Calculated properties

GaPt2GeSe8 (space group No. 12)
functional: r2SCAN+D4
shear modulus: 27 GPa
Young's modulus: 69 GPa